Computed values

ordered WS<sub>1.5</sub>Se<sub>0.5</sub> [Cm], at 4 gigapascals; PBE+D3(BJ) (remark: doubtful); mean electron mass: 0.45 m_e
LaBiV2O8 [I-4m2]; r2SCAN (remark: doubtful); mean electron mass: 1.63 m_e
ordered AlP<sub>0.4</sub>As<sub>0.6</sub> [R3m]; rev-vdW-DF2; mean electron mass: 0.33 m_e
Ta<sub>2</sub>O<sub>5</sub> [Pmmn], +1.5% uniaxial strain parallel to [001]; revPBE; mean electron mass: 0.47 m_e
LiBaGaP2 [I-4m2]; PBEsol; mean electron mass: 0.28 m_e
Ca4SnPbO8 [P2/m], -3% biaxial strain in the (100) plane; r2SCAN; mean electron mass: 0.45 m_e
orthorhombic MgGeN2 [Pna21], -1.5% biaxial strain in the (001) plane; PBE; mean electron mass: 0.25 m_e
Mg<sub>5</sub>CdO<sub>6</sub> [C2/m], (001) plane strained biaxially by +1.5%, remaining dimensions unchanged; PBE; mean electron mass: 0.31 m_e
CaSnF<sub>6</sub> [R-3], in the unit cell of CdSnF<sub>6</sub>; revPBE; mean electron mass: 0.90 m_e
ordered Ge<sub>0.5</sub>Si<sub>0.5</sub>O<sub>2</sub> [F-43m]; PBEsol; mean electron mass: 0.49 m_e
AsCl<sub>3</sub> [R-3], at 1 gigapascals; rSCAN (remark: doubtful); mean electron mass: 1.51 m_e
Pb<sub>2</sub>MgBr<sub>6</sub> [P-3m1]; PW91; mean electron mass: 0.55 m_e
moissanite-6H (SiC), +0.5% uniaxial strain parallel to [11-20]; GLLB-SC (remark: doubtful: the k-points may have missed a band edge, or a crossing of bands); mean electron mass: 0.60 m_e; vs observed: unstrained SiC (6H, P63mc): electron mass 0.61 m_e
Sb2O2Te [R3m]; PBEsol (remark: doubtful: the gap is so narrow that the bands may be inverted); mean electron mass: 0.32 m_e
Bi<sub>2</sub>S<sub>3</sub>, nanosheet, in-plane strain: +2%, biaxial; SCAN; mean electron mass: 0.21 m_e
PbCd3S4 [R3m]; PBEsol; mean electron mass: 0.26 m_e